First-principles data

We ran r²SCAN+U on Mn5OF11 (P1) (remark: without scattering by spins) and found that its κ_L along a at 300 K (BTE, r2SCAN+U) is 1.39 W/mK, its b-axis κ_L at 300 K from the phonon BTE with r2SCAN+U is 1.54 W/mK, its κ_L along c at 300 K (r2SCAN+U, phonon BTE) is 1.03 W/mK, its lattice thermal conductivity along the most conductive direction at 300 K (BTE, r2SCAN+U) is 1.66 W/mK and its average κ_L at 300 K without isotope scattering (r2SCAN+U, phonon BTE) is 1.36 W/mK.